YIrSi [Pnma], r2SCAN structure, axes b < a < c
functional: r2SCAN + spin-orbit coupling
ballistic conductance per area (across the (111) plane): 0.270 ×10¹⁵ S/m²

Zr3Al2 [P42/mnm], crystal structure from r2SCAN
functional: HSE06
ballistic conductance per area (across the (001) plane): 0.539 ×10¹⁵ S/m²
ballistic conductance per area (across the (100) plane): 0.360 ×10¹⁵ S/m²
ballistic conductance per area (across the (110) plane): 0.343 ×10¹⁵ S/m²
ballistic conductance per area (across the (101) plane): 0.488 ×10¹⁵ S/m²
ballistic conductance per area (across the (111) plane): 0.452 ×10¹⁵ S/m²